Calculations on PbSn2S3 in P-3m1 (on the lattice of PbSn2Se3) with PET-OMat-S (machine-learned potential) yield a softest optical mode frequency at q = 0 (negative if unstable) of -98.27 cm⁻¹.